MS2 gives InAl2PAs2 in I-4m2, #119 (at 2 GPa) a cell volume per atom of 23.0 Å³ per atom.
DFT-LDA predicts that ordered In0.5Al0.5N in R-3m, #166 has a cell volume per atom of 10.3 Å³ per atom.
r2SCAN+SOC predicts that Lu2OSeF2 in R-3m, #166 has a calculated lowest direct band-gap energy E_dir of 3.123 eV.
HSEsol gives Nb2Co3Cu in R-3m (remark: doubtful: the cells may be in different spin or electronic states, so their differences needn't come from the stated change) a DOS within ~0.2 eV of EF of 0.594 states/eV per atom.
r2SCAN meta-GGA gives Sc3Zn2Ga in P-3m1, #164 a formation enthalpy of -0.53 eV atom⁻¹.
PET-OMat-S (machine-learned potential) predicts that Mg6LaTi in P4/mmm, #123 (remark: not the ground state) has a cell volume per atom of 23.6 Å³ per atom.
PBEsol+DMFT predicts that Mn4Fe2SiGe5 in Immm, #71 has a largest lasting magnetic moment of any d shell in the paramagnetic regime of 1.846 μB and a max. instantaneous d moment of 2.537 μB.
AM05 gives BaMgSi3 in I-4m2, #119 a DOS within ~0.2 eV of EF of 0.334 states/eV per atom.
HSE06 hybrid DFT gives Cr2GaB in P63/mmc, #194 (remark: without LO-TO splitting) a highest Γ-point phonon frequency of 741 cm-1.
BEEF-vdW predicts that Mo2IrSi3 in P4/mmm, #123 (+3% biaxial strain in the (110) plane) (remark: without LO-TO splitting) has a highest Γ-point phonon frequency of 342 cm-1.
DD-RSH-CAM gives LuNbO4 in F-43m a calculated lowest direct band-gap energy E_dir of 9.020 eV.
HSE06 hybrid DFT predicts that In3Ga2AlP6 in P-4m2, #115 has a calculated lowest direct band-gap energy E_dir of 2.052 eV.
PET-OMat-S (machine-learned potential) gives SrBiSe3 in C2/m, #12 a bulk modulus of 20 GPa.
DFT-LDA predicts that BaMgAlSn2 in I-4m2, #119 (remark: without LO-TO splitting) has a highest Γ-point phonon frequency of 248 cm-1.
DFT (PBEsol) gives LiSrP in P4/nmm (remark: without LO-TO splitting) a highest Γ-point phonon frequency of 415 cm-1.
DFT-LDA gives In4SnO8 in C2/m, #12 (remark: doubtful: it includes the strain energy of another functional's geometry) a formation enthalpy of -1.72 eV atom⁻¹.